We ran GGA-PBEsol on manganese cobalt telluride (MnCoTe₂) [Pmma] and found that its volume is 17.8 Å³ per atom.
We ran RPBE+U on ZnSiN₂ [R3m] and found that its volume is 10.6 Å³ per atom.